At the HSE06 ΔSCF level, a C atom (bonded to 4 Si at 1.77 to 1.87 Å; 2.8 Å from the defect's centre; 1.6 Å into the 4H-SiC from the interface at the Si face (0001) of 4H-SiC) at interstitial H (charge +1; 1.1 Å into the amorphous SiO2 from the interface at the Si face (0001) of 4H-SiC) in a stack of SiO2 on the polar faces of 4H-SiC (remark: atoms' shifts narrowly missed their lab check; one small model of the interface) shows a ΔE<sub>B</sub>(C 1s) relative to the mean E<sub>B</sub> inside the 4H-SiC without the defect of 0.25 eV. According to PBEsol at r2SCAN's lattice, Fe on Ga's site next to P on N's site in wurtzite GaN [P63mc] (charge 0, C3v symmetry, local vibrational mode: the highest of 2, 2-fold degenerate, in a phonon gap) (remark: its lab check passed, but had no case like this) has a ν<sub>harm</sub> of 438 cm-1. At the PBEsol on r2SCAN geometries level, vacancy-mediated Be diffusion in Ru<sub>2</sub>Al<sub>3</sub> [I4/mmm, tetragonal] (substitutional on the Al site, paired with an Al vacancy, chemical potentials limited by the elemental phases or spontaneous vacancy formation, competing compounds neglected) (remark: the same calculation in r2SCAN missed its lab check; diffusion in real samples may be far faster) shows a diffusion activation energy at the equilibrium vacancy concentration under Ru-rich conditions of 2.98 eV and a diffusion activation energy at the equilibrium vacancy concentration under Al-rich conditions of 4.09 eV. At the PBEsol level, the band of the bend of OH bonded to Si (mixed with the Si-O stretch of OH bonded to Si; 2 modes per cell) at the reacting site after the step O-H* + SiH3(NiPr2) → O-SiH3* + HNiPr2 on hydroxylated (101) face of α-cristobalite SiO<sub>2</sub> with 4.9 OH nm⁻² present as single silanols (in-plane cell area of 1.6 nm²) (remark: such values missed their lab check in r2SCAN+rVV10; another conformer than in r2SCAN+rVV10; the product may have lower forms) shows an intensity-weighted band center in the harmonic approximation of 873 cm-1. According to LAK on r2SCAN geometries, a Zn atom (bonded to 4 O at 1.92 to 2.06 Å) in a-In–Ga–Zn–O with cation ratio In:Ga:Zn = 2:1:3 (defect-free, melt-quenched sample 4) (remark: such values missed their lab check; a learned potential made the glass) has a C_Q(⁶⁷Zn) of 13.2 MHz. According to LAK ΔSCF on r2SCAN geometries, a Ga atom (with a share of the trapped electrons; neighbours O at 1.89, 1.91, 2.05 and 2.10 Å; nearest metal In at 3.05 Å; 1.62 Å from the defect) at an O vacancy (charge 0; the missing O was bonded to 3 In and 1 Ga; nearest metals Ga at 1.6 Å, In at 2.0 Å, In at 2.3 Å, In at 2.7 Å and Ga at 3.4 Å) in amorphous oxide of In and Ga in the atomic ratio 3:1 (remark: not checked against measurements; a learned potential made the glass; it may ionize in a larger cell) has a Ga 2p core-level binding energy shift relative to the Ga average in the defect-free film of -0.60 eV. At the RPBE on rescaled r2SCAN geometries level, a freestanding (112) thin film (t = 2.97 nm) of Al<sub>3</sub>Ti [I4/mmm, tetragonal] (Al3Ti-type (D0₂₂), slab of 13 atomic layers) (remark: functionals differ widely on its moments) shows a Fermi-level DOS per atom of 0.521 states/(eV atom). At the LAK on r2SCAN geometries level, an O atom (bonded to 2 In and 2 Zn; 2.72 Å from the defect) at interstitial H (charge +1; as a hydroxyl; nearest metals Zn at 2.5 Å, In at 2.6 Å, Zn at 2.6 Å, Zn at 2.6 Å and In at 3.0 Å) in amorphous oxide of In and Zn in the atomic ratio 1:2 (remark: such values missed their lab check; a learned potential made the glass; includes a lasting rearrangement of the glass) shows a NQCC C_Q for ¹⁷O of -1.83 MHz. At the rev-vdW-DF2 level, a 5-atom Nb cluster on bare monoclinic HfO2(-111) (lowest form found, unreacted with the surface) (remark: the same calculation in r2SCAN+rVV10 missed its lab check; the program warned about an electronic state) shows a binding energy per atom relative to free atoms (positive = bound) of 5.43 eV. At the harmonic transition-state theory on RPBE//rev-vdW-DF2 level, the reaction Si<sub>2</sub>H<sub>6</sub>* + I* → SiH<sub>3</sub>SiH<sub>2</sub>* + HI* on Mo/Si-terminated tetragonal MoSi<sub>2</sub>(110) (remark: an adsorbate has partly split) shows a log10 k<sub>fwd</sub> (s⁻¹ per site, unit coverages) at 200 °C of 1.1, a log10 k<sub>fwd</sub> (s⁻¹ per site, unit coverages) at 300 °C of 3.2, a log10 k<sub>fwd</sub> (s⁻¹ per site, unit coverages) at 400 °C of 4.7 and a base-10 logarithm of the per-site reverse rate constant in s⁻¹ at 300 °C and unit coverages of 10.9. According to ωB97X-D3(BJ), gaseous Pt(CH3CH2O)(CH3)3 has a dipole moment μ of 1.89 D. At the rev-vdW-DF2 level, the band of the twist of SiH2 bonded to two Si (mixed with the rock of SiH3 bonded to Si; one mode per cell) at the reacting site after the step Si2H6(g) → Si2H5* + H* (at two neighbouring top atoms (bare Si and bare Si)) on Si(111) covered with hydrogen except at the reacting site (in-plane cell area of 1.2 nm²) (remark: the product may have lower forms) shows a ν̃_harm of 666 cm-1. According to r2SCAN-D4/SMD//B3LYP-D4, the aqueous cleavage of the In-O bond of [In(OH)3-OSi(OH)3]⁻ (a cluster model of a silicate of In) by H2O2 (keeping its O-O bond) (3 further explicit waters, etchant at 1 mol/L, a path on which the metal first binds the new group) (remark: this method missed its lab check; includes the metal's uptake of water; the metal may hold too few waters; forms with a further bridge, which can be much lower, were left out) has a product-complex free energy at 25 °C, referenced to the free reactants of -15.0 kJ/mol. According to LAK on r2SCAN geometries, an O atom (bonded to 4 Zn at 1.86 to 2.04 Å) in amorphous In-Zn oxide (In:Zn = 1:3) (defect-free, quenched sample 7) (remark: such values missed their lab check; a learned potential made the glass) has a NQCC C_Q for ¹⁷O of 1.57 MHz. According to r2SCAN+rVV10, a shorted capacitor of tetragonal (P4mm) PbTiO3 (001) between Ru(0001) electrodes (11 cation planes thick, ending in TiO2, hcp Ru strained to fit the film, abrupt single-domain model) (remark: the same calculation in HSE06 missed its lab check; a band edge is near the Fermi level in r2SCAN+rVV10, so carriers may spill into the film; electrons in the film probably pin an interface's barrier) has an electron barrier height for polarization directed away from the interface of 0.25 eV, an electron barrier height for polarization directed toward the interface of 0.07 eV, a p-type Schottky barrier with polarisation pointing away from the interface of 1.78 eV and a hole injection barrier at the electrode to which the polarization points of 1.97 eV. At the HSE06 (partly with r2SCAN force constants) + T-matrix level, Ni on Si's site in 4H-SiC [P63mc] (4H polytype, hexagonal (h) Si site, charge -2, 2 unpaired electrons) (remark: not checked against measurements; the defect's scattering is probably a little low; a charged defect's resonance can depend on the cell's size; leaves out scattering by the defect's spin or reorientation; from a small supercell, whose images affect the defect strongly) shows a lowest resonant phonon-scattering frequency, sharp or broad, from the scattering phase shifts of 5.0 THz. At the r²SCAN level, Si on La's site next to interstitial H in hexagonal La2O3 [P-3m1] (charge 0, atom: Si with 4 O at 1.65 to 1.68 Å, part of the defect) shows a Si Bader charge q (ground state) of 3.15 e. At the r2SCAN+rVV10//rev-vdW-DF2 level, the reaction Ru(dmbd)(CO)3* → Ru(dmbd)(CO)2* + CO* on Ru(0001) precovered with 3.8 NH per nm² (1.59 nm² cell, dmbd: 2,3-dimethylbutadiene) (remark: the same calculation in rev-vdW-DF2 missed its lab check on clean surfaces' barriers; a ligand is bound by another atom than usual) shows a reaction barrier measured from the adsorbed reactant of 0.29 eV. At the r2SCAN+rVV10 level, a surface Ir atom (bonded to H and 9 Ir, and to N of the adsorbate; 0.3 Å above the adsorbate-free surface's top heavy atom) beside the adsorbed product of the step NH2* → NH* + H* (earlier: NH2 is adsorbed alone) on bare Ir(111) surface (coverage 0.98 × 10¹⁴ cm⁻²) (remark: the product may have lower forms) shows a bond distance R(Ir–H) of 1.58 Å, a shortest Ir-Ir bond distance of 2.68 Å, a length of the longest iridium–iridium bond of 2.90 Å and a surface–adsorbate Ir–N bond length of 2.02 Å. According to HSE06, the Tc<sub>In</sub> defect in bixbyite In<sub>2</sub>O<sub>3</sub> [Ia-3, cubic] (charge +1, spin 3/2, on the In site with 6 O at a mean 2.18 Å, about S6 symmetry, nucleus: In with 6 O at 2.12 to 2.27 Å, 3.35 Å from the atom with the most spin, mean of 6 alike) (remark: the isotropic part lacks core polarization) has a ¹¹⁵In isotropic hyperfine constant of 63.0 MHz and a ¹¹⁵In anisotropic HF coupling A<sub>aniso</sub> (A∥ = A<sub>iso</sub> + 2A_aniso) of 1.97 MHz. According to harmonic transition-state theory on optB88-vdW//rev-vdW-DF2, the reaction Zr(CH3)I3* → ZrI3* + CH3* on Al-terminated D023-ZrAl3(110) (remark: the same calculation in rev-vdW-DF2 missed its lab check on barriers) has a log10 of the rate constant of the forward reaction in s⁻¹ at 200 °C of 7.3, a log10 of the rate constant of the forward reaction in s⁻¹ at 300 °C of 8.4, a log10 of the rate constant of the forward reaction in s⁻¹ at 400 °C of 9.1 and a base-10 logarithm of the per-site reverse rate constant in s⁻¹ at 300 °C and unit coverages of 9.2. According to BEEF-vdW on rev-vdW-DF2 geometries, an ordered monolayer of the thiol C11H25NS (R-SH → RS* + H*, R = 11-aminoundecyl, H* on a surface anion) on anatase-type TiO<sub>2</sub> with a clean exposed (101) plane (2.58 molecules/nm², 1 per cell) (remark: this kind of calculation missed its lab check; such changes were mostly too negative; protons moved, so the layer isn't quite the equation's product) has a ΔWF upon coating (vacuum-level offset, band bending not included) of -1.07 eV. According to HSE06, the F<sub>O</sub>–Ti<sub>Zr</sub> center in monoclinic ZrO<sub>2</sub> (charge 0, spin 1/2, on the O site with 3 Zr at a mean 2.09 Å, about C1 symmetry, nucleus: O with 2 Zr at 2.05 to 2.06 Å and 1 Ti at 2.08 Å, 2.08 Å from the atom with the most spin) has a smallest-magnitude principal value of the ¹⁷O hyperfine tensor of 0.61 MHz, an intermediate-magnitude principal value of the ¹⁷O hyperfine tensor of 2.87 MHz, a ¹⁷O principal hyperfine coupling constant (largest in magnitude) of 3.22 MHz and a core-polarization contribution to the ¹⁷O isotropic hyperfine coupling constant of -1.04 MHz. At the harmonic transition-state theory on rev-vdW-DF2 level, scission of surface-bound CHCHCCH(O)CH<sub>2</sub>CHCC into surface-bound CHCHCCHO and CH<sub>2</sub>CHCC on Rh(100) (remark: this method missed its lab check on barriers) shows a log10 of the rate constant of the forward reaction in s⁻¹ at 200 °C of 8.0, a log10 of the rate constant of the forward reaction in s⁻¹ at 300 °C of 9.1, a log10 of the rate constant of the forward reaction in s⁻¹ at 400 °C of 9.9 and a base-10 logarithm of the per-site reverse rate constant in s⁻¹ at 300 °C and unit coverages of -0.6.